Simulation summary

Calculations on Pt3Ni5 (space group R3m) with r2SCAN meta-GGA yield an electronic DOS in a window of about ±0.4 eV centered on the Fermi energy of 0.900 states/eV per atom, a spin polarisation near the Fermi level of -61.31 % and a largest on-site spin moment of 1.066 μ_B.
With PBEsol+DMFT, we obtain for a neutral Sr vacancy (next to 4 Rh and 4 Si) in Sr2Rh2GeSi (space group P4mm) (24-atom cell) a long-time d-shell moment in the paramagnet (maximum over sites) of 0.043 μ_B and a largest equal-time local magnetic moment of any d shell of 1.154 μ_B.
With optB88-vdW, we obtain for Zr2Si2TeSe (space group P4mm, No. 99) (remark: doubtful) an electronic DOS in a window of about ±0.4 eV centered on the Fermi energy of 0.210 states/eV per atom.
With r2SCAN meta-GGA, we obtain for Mn2Co3Al (space group Cmmm) a calculated bandgap of 0.00 eV.
With GGA-PBEsol, we obtain for MoW2Ta (space group Imm2, No. 44) an electronic DOS in a window of about ±0.4 eV centered on the Fermi energy of 0.424 states/eV per atom.
With GGA-PBEsol, we obtain for B1 indium monoarsenide an electronic DOS in a window of about ±0.4 eV centered on the Fermi energy of 0.554 states/eV per atom.
Calculations on the neutral C_i defect in Pt3RhCa2 (space group R-3m, No. 166) (24-atom cell, from the pure elements) with rev-vdW-DF2 (remark: doubtful: it includes the strain energy of another functional's geometry) yield a defect formation enthalpy ΔHf of 2.62 eV.
With HSE03, we obtain for the Cd_Ga defect (site 2 of 7) in AlGa7P4As4 (space group R3m, No. 160) (14.3% Cd) (remark: doubtful: the moment doesn't fit the electron count, so bands are partly filled on this k-mesh) a calculated max. energy gap near EF of 0.346 eV, a calculated occupied-unoccupied gap of 0.000 eV, a net spin magnetic moment per cell of 0.556 μ_B and a largest on-site spin moment of 0.275 μ_B.
With HSE06 hybrid DFT, we obtain for the (100) facet of Al6P5Sb (space group C2, No. 5) (5.9 Å film) a calculated bandgap of 0.72 eV.
With PET-OMat-S (machine-learned potential), we obtain for VZnHgGa (space group Pmmm) an atomic volume of 16.3 Å³ per atom.
With GGA-PBEsol, we obtain for a neutral As vacancy (site 1 of 4) in InAl5As6 (space group R3) (24-atom cell) (remark: doubtful) a net spin magnetic moment per cell of 0.349 μ_B and a largest on-site spin moment of 0.019 μ_B.
With DFT-LDA, we obtain for the Hg_Ag defect (site 1 of 2) in Ag3F8 (space group P2_1/c, No. 14) (16.7% Hg) an electronic DOS in a window of about ±0.4 eV centered on the Fermi energy of 0.279 states/eV per atom.
With r2SCAN meta-GGA, we obtain for NiMnSe2 (space group P-3m1, No. 164) an electronic DOS in a window of about ±0.4 eV centered on the Fermi energy of 0.603 states/eV per atom, a spin polarisation near the Fermi level of -25.62 % and a largest on-site spin moment of 4.546 μ_B.
With r2SCAN meta-GGA, we obtain for Sb4P3Se (space group Pm, No. 6) an electronic DOS in a window of about ±0.4 eV centered on the Fermi energy of 0.307 states/eV per atom.
With r2SCAN meta-GGA, we obtain for the neutral V_O defect in Cd2Rb2OSe2 (space group C2/m, No. 12) (28-atom cell, from the pure elements) a defect formation enthalpy ΔHf of 2.91 eV.
Calculations on the (11-20) facet of Ga5N2P2Sb (space group R3m, No. 160) (7.3 Å film) with r²SCAN+SOC yield an IP of 4.62 eV.
With PBEsol+DMFT, we obtain for the (110) surface of CrCoB (space group Fmmm) (5.3 Å film) a long-time d-shell moment in the paramagnet (maximum over sites) of 3.189 μ_B and a largest equal-time local magnetic moment of any d shell of 3.541 μ_B.
With r2SCAN meta-GGA, we obtain for the (110) facet of Sn4Au (space group I4_1/a, No. 88) (8.8 Å film) a specific surface energy of 0.34 J/m2.
Calculations on the Ga_Zn defect (next to 3 Se and 1 Te) in ordered ZnSe0.8Te0.2 (space group Cm, No. 8) (1 in 15) with OFR2 yield a calculated max. energy gap near EF of 0.883 eV and a calculated occupied-unoccupied gap of 0.000 eV.
Calculations on a freestanding sheet of SbSeCl (space group P2_1/m, No. 11) (1 layer) with HSE06+D3(BJ) yield an IP of 6.56 eV.
Calculations on the (100) facet of Cu8Pd (space group I4/mmm, No. 139) (15.3 Å film) with r2SCAN meta-GGA yield a specific surface energy of 1.82 J/m2.
With GGA-PBEsol, we obtain for the (110) facet of In4AgMg5 (space group P4/mmm, No. 123) (4.6 Å film) a calculated bandgap of 0.00 eV.
With PET-OMat-S (machine-learned potential), we obtain for the (0001) facet of Ag7Pd2 (space group P-31m, No. 162) (6.9 Å film) a specific surface energy of 0.77 J/m2.
With r2SCAN meta-GGA, we obtain for the Pb_Ga defect in Ga3La (space group P6_3/mmc, No. 194) (1 in 18) a substitution energy E_sub of 0.68 eV.